Simulation summary

Sr2SbO2Se2 (space group C2/m); r²SCAN; electrons per atom (filled shells, Sb 5s) 1.5; band centre from the Fermi level (filled shells, Sb 5s) -8.40 eV; electrons per atom (filled shells, Sb 5p) 1.7; band centre from the Fermi level (filled shells, Sb 5p) -4.98 eV; electrons per atom (filled shells, O 2p) 5.2; band centre from the Fermi level (filled shells, O 2p) -3.41 eV
InSnSe3 (space group P-31m); r²SCAN+rVV10; volume 27.8 Å³/atom
Sr4Sb2O (space group P21/m, #11); r²SCAN+rVV10; elastic constant (C11) 54.1 GPa; elastic constant (C12) 14.0 GPa; elastic constant (C13) 21.9 GPa; elastic constant (C22) 49.7 GPa; elastic constant (C23) 15.7 GPa; elastic constant (C33) 80.1 GPa
ordered In0.5Al0.5S (space group C2/m, #12); r²SCAN+rVV10; electron mass (along b) 0.43 m_e; electron mass (at 12° from [101]) 0.58 m_e; electron mass (at 16° from [10−1]) 0.96 m_e